hexagonal CuMg4P3 (P-6m2, #187), at 1 GPa by DFT-LDA => computed E_g 0.00 eV
monoclinic PtNi5 (P2/m, #10), +2.25% uniaxial strain along [010] by GGA-PBE => DOS within ~0.2 eV of E_F 1.658 states/eV per atom, spin polarization near the Fermi level -74.30 %, highest spin moment of any atom 0.715 Bohr magnetons, E_strain 3.572 meV per atom, longitudinal stress in uniaxial tension (+) or compression (−) 4.340 GPa